Calculated properties

When Sc5AsTe4 (space group Immm) is calculated with MACE-MPA-0 (machine-learned potential) (remark: without LO-TO splitting), the maximum zone-center phonon frequency (no LO-TO splitting) is 231 cm⁻¹. When MgY2Ni4Sn3 (space group P-4m2) is calculated with PET-OMat-S (machine-learned potential) (remark: without LO-TO splitting), the maximum zone-center phonon frequency (no LO-TO splitting) is 289 cm⁻¹.